First-principles data

4H-carborundum (P63mc), N-P pair (N(C)–P(C)), 4H polytype, charge 0, Cs symmetry, atom: the defect's N, with 4 Si as neighbours by r2SCAN meta-GGA => on-site IFC along the stiffest principal axis (rest of the lattice fixed) 24.1 eV/Å², second-largest eigenvalue of the single-atom Hessian (all other atoms frozen) 14.5 eV/Å², on-site IFC (softest axis, other atoms fixed) 12.1 eV/Å²
monoclinic hafnium dioxide (P21/c), C-H pair (C(O)–H(i)), charge -1, on the O site with 4 Hf at 2.14 to 2.25 Å, atom: Hf with 6 O at 2.05 to 2.33 Å, 1 C at 2.17 Å and 1 H at 2.17 Å, 2.2 Å from the defect by HSE06 ΔSCF on r2SCAN geometries (remark: such values missed their lab check, which had only other elements; the frozen core may make Hf's shifts 10 to 20% too large) => Hf 4f core-electron binding energy shift (ΔCEBE) relative to the pristine lattice -0.88 eV
titanium monocarbide (Fm-3m), one H atom captured by the Ti monovacancy, H adjacent to 5 Ti, with C of the host shifted off the regular lattice sites by r2SCAN meta-GGA => q_Bader(H) -0.65 e, Bader atomic volume of hydrogen 7.2 Å^3
MFM capacitor at V = 0 (film: Pca21 Hf0.5Zr0.5O2 (001), both electrodes: Pd (111)), single-domain ordered-alloy film of 8 cation layers, abrupt interfaces, fcc-Pd coherently strained to the film, cubic fluorite as the polarization reference by spin-polarized r2SCAN+rVV10 on geometries relaxed without spin (remark: the same calculation in HSE06 missed its lab check; the electrode is strained by up to 5.4%) => n-type Schottky barrier with polarisation pointing away from the interface 2.46 eV, n-type Schottky barrier with polarisation pointing towards the interface 2.80 eV, Schottky barrier for holes ΦBp (P away from the contact) 2.15 eV, hole injection barrier at the electrode to which the polarization points 1.81 eV